1. amorphous InGaZnO4 of low density (5.53 g/cm³), O atom (bonded to 1 In, 1 Ga and 1 Zn; 2.62 Å from the defect) at an O vacancy holding two H (charge 0; as two H on metals; the missing O was bonded to 2 In and 1 Zn; nearest metals In at 2.0 Å, Zn at 2.1 Å, In at 2.1 Å, Zn at 3.6 Å and Zn at 3.6 Å): HSE06 on r2SCAN geometries (remark: such values missed their lab check; a learned potential made the glass) electric quadrupole coupling constant C_Q of the O-17 nucleus 4.19 MHz